When the aqueous conversion of [Ba(C2H4NO2)(H2O)8]⁺ (distorted tricapped trigonal prismatic, singlet, ligand bound by 1 carboxyl O) to [Ba(C2H4NO2)(H2O)9]⁺ (bicapped square antiprismatic, singlet, ligand bound by 1 carboxyl O) (balanced by liquid water; ligand, in any protonation state: glycinate) is calculated with LC-ωPBE-D3(BJ)/SMD//B3LYP-D4 with no outer waters (remark: not checked against measurements), the standard Gibbs energy change at 25 °C is 33.4 kJ/mol.
We ran a mean-field microkinetic model on r2SCAN+rVV10//rev-vdW-DF2 (worse than guessing on published processes) on thermal ALD of Ru on Ru(0001) from Ru(CH2CHCHCH2)(CO)3, then HI, then H2 (doses: 10 Pa for 2 s then 100 Pa for 10 s then 100 Pa for 10 s, with 5 s purges) (remark: this model missed its lab check; the precursor already loosens a ligand as it lands; the model has no sink for the precursor's carbon, so any that stays limits growth; no sign that the precursor is stable) and found that its upper bound of the ALD temperature window, 50–400 °C scan is 400 °C.
We ran r2SCAN+rVV10 on a bilayer of α-In2Se3-type Ga2Se3 (fourfold side down) with its upper layer shifted 5/12 of the cell's long diagonal from AbBcA AcCbA stacking (sites lettered from the bottom, anions in capitals, AbBcA BaAcB is at 1/3) (remark: not checked against measurements) and found that its energy relative to AbBcA BaAcB stacking is 8.24 meV per unit cell, its perpendicular distance between facing atomic planes of neighbouring layers is 3.311 angstrom and its electrostatic potential jump from the vacuum below to the vacuum above is -2472.1 mV.
We ran HSE06 on an N vacancy near the Si3N4/polar-Al0.25Ga0.75N interfaces (2.3 Å deep in a-Si3N4 on N-face Al0.25Ga0.75N (000-1), interface 2, 3 Si neighbours) (remark: one site in one model; a metastable level; the defect moves or rebonds away from this site; a nearby site is lower; a lower state of another sort isn't counted; not converged with the cell's size; this method missed its lab check) and found that its Et − Ev (+2/+1), Al0.25Ga0.75N is 2.21 eV, its conduction band minimum of Al0.25Ga0.75N minus the (+2/+1) charge transition level is 1.51 eV, its ε(+2/+1) − E_VBM, a-Si3N4 is 1.63 eV and its trap depth below the conduction band of amorphous Si3N4, +2/+1 transition is 2.81 eV.